First-principles data

Task: estimate the collision-limit rate theory on ωB97M-V//ωB97X-D3(BJ) result for the reaction of InCl$_{3}$ with CH$_{3}$CH$_{2}$OH to form In(CH$_{3}$CH$_{2}$O)Cl$_{2}$ and HCl in the gas phase (remark: this method missed its lab check on rates; no saddle was found, and the real rate may be far lower).
Answer: log10 of an upper bound on the reaction probability per collision (100 °C, high-pressure limit) -11.2, log10 of an upper bound on the reaction probability per collision (200 °C, high-pressure limit) -9.0, log10 of an upper bound on the reaction probability per collision (300 °C, high-pressure limit) -7.6 and log10 of an upper bound on the reaction probability per collision (400 °C, high-pressure limit) -6.6

Q: What does collision-limit rate theory on ωB97M-V//ωB97X-D3(BJ) give for the gas-phase protolysis InCl3 + (CH3)3CNH2 → In((CH3)3CNH)Cl2 + HCl (remark: this method missed its lab check on rates; no saddle was found, and the real rate may be far lower; the pair may be trapped as a complex)?
A: The log10 of an upper bound on the reaction probability per collision (100 °C, high-pressure limit) is -12.1, the log10 of an upper bound on the reaction probability per collision (200 °C, high-pressure limit) is -9.8, the log10 of an upper bound on the reaction probability per collision (300 °C, high-pressure limit) is -8.2 and the log10 of an upper bound on the reaction probability per collision (400 °C, high-pressure limit) is -7.2.

Task: estimate the collision-limit rate theory on ωB97M-V//ωB97X-D3(BJ) result for the gas-phase protolysis MoOCl3 + H2O2 → MoO(OOH)Cl2 + HCl (remark: this method missed its lab check on rates; no saddle was found, and the real rate may be far lower; a second search found a slower path, over a saddle).
Answer: log10 of an upper bound on the reaction probability per collision (200 °C, high-pressure limit) -0.1, log10 of an upper bound on the reaction probability per collision (300 °C, high-pressure limit) -0.2 and log10 of an upper bound on the reaction probability per collision (400 °C, high-pressure limit) -0.3

Task: estimate the collision-limit rate theory on ωB97M-V//ωB97X-D3(BJ) result for the gas-phase ligand exchange Co(tmeda)Cl2 + Al(C2H5)3 → Co(tmeda)(C2H5)Cl + Al(C2H5)2Cl (tmeda: tetramethylethylenediamine) (remark: not checked against measurements; no saddle was found, and the real rate may be far lower; a second search found a slower path, over a saddle).
Answer: log10 of an upper bound on the reaction probability per collision (100 °C, high-pressure limit) -3.4, log10 of an upper bound on the reaction probability per collision (200 °C, high-pressure limit) -2.6, log10 of an upper bound on the reaction probability per collision (300 °C, high-pressure limit) -2.1 and log10 of an upper bound on the reaction probability per collision (400 °C, high-pressure limit) -1.7

Q: What does collision-limit rate theory on ωB97M-V//ωB97X-D3(BJ) give for the reaction of TiH$_{2}$Cl$_{2}$ with H$_{2}$ to form TiH$_{3}$Cl and HCl in the gas phase (remark: this method missed its lab check on rates; no saddle was found, and the real rate may be far lower)?
A: The log10 of an upper bound on the reaction probability per collision (100 °C, high-pressure limit) is -26.1, the log10 of an upper bound on the reaction probability per collision (200 °C, high-pressure limit) is -20.5, the log10 of an upper bound on the reaction probability per collision (300 °C, high-pressure limit) is -16.9 and the log10 of an upper bound on the reaction probability per collision (400 °C, high-pressure limit) is -14.3.

Q: What does collision-limit rate theory on ωB97M-V//ωB97X-D3(BJ) give for the reaction of SnCl$_{2}$ with CH$_{3}$CH$_{2}$OH to form Sn(CH$_{3}$CH$_{2}$O)Cl and HCl in the gas phase (remark: this method missed its lab check on rates; no saddle was found, and the real rate may be far lower)?
A: The log10 of an upper bound on the reaction probability per collision (100 °C, high-pressure limit) is -7.6, the log10 of an upper bound on the reaction probability per collision (200 °C, high-pressure limit) is -6.3, the log10 of an upper bound on the reaction probability per collision (300 °C, high-pressure limit) is -5.4 and the log10 of an upper bound on the reaction probability per collision (400 °C, high-pressure limit) is -4.8.

Q: What does collision-limit rate theory on ωB97M-V//ωB97X-D3(BJ) give for the vapor-phase ligand metathesis of TaH$_{3}$I$_{2}$ with BH$_{3}$ giving TaH$_{4}$I and BH$_{2}$I (remark: not checked against measurements; no saddle was found, and the real rate may be far lower; the pair may be trapped as a complex)?
A: The log10 of an upper bound on the reaction probability per collision (100 °C, high-pressure limit) is -15.3, the log10 of an upper bound on the reaction probability per collision (200 °C, high-pressure limit) is -11.9, the log10 of an upper bound on the reaction probability per collision (300 °C, high-pressure limit) is -9.7 and the log10 of an upper bound on the reaction probability per collision (400 °C, high-pressure limit) is -8.2.